## Zn2Pt4Y3Ca (C2, monoclinic)
DFT-r2SCAN results
density of states N(E) averaged over approximately E_F ± 0.2 eV: 0.533 states/eV per atom

## ZnAgCaSi2 (I-4m2, tetragonal), +3% (001) biaxial strain
DFT (LDA) results
density of states N(E) averaged over approximately E_F ± 0.2 eV: 0.226 states/eV per atom
mean in-plane stress σ_∥ (positive = tensile): 4.278 GPa

## rock-salt titanium carbide (Fm-3m, cubic), +1.5% axial strain in the [001] direction
HSE03 results
density of states N(E) averaged over approximately E_F ± 0.2 eV: 0.105 states/eV per atom
strain energy E_s: 3.237 meV/atom
stress along the uniaxial loading direction (positive for tension): 6.901 GPa

## GaCoF6 (R-3, rhombohedral)
DFT-PBEsol results
remark: doubtful: two programs disagree under PBEsol
density of states N(E) averaged over approximately E_F ± 0.2 eV: 0.758 states/eV per atom